First-principles data

When the band of the bend of SiH bonded to three Si (2 modes per cell) at the reacting site after the step Si2H6(g) → Si2H5* + H* (at the two atoms of one dimer (bare Si and bare Si)) on Si (001) (2×1 phase, H-capped elsewhere) (in-plane cell area of 2.4 nm²) is calculated with r2SCAN+rVV10 (remark: the product may have lower forms), the harmonic wavenumber (intensity-weighted mean) is 623 cm-1 and the harmonic wavenumber with D in place of H is 465 cm-1.
When a Mg vacancy defect complexed with the H interstitial in MgO (magnesium oxide) (charge -1, C4v symmetry, local vibrational mode: the 2nd highest of 2, a bend or wag of H across its bond to O, 2-fold degenerate) is calculated with RPBE at r2SCAN's lattice, the harmonic wavenumber is 817 cm-1.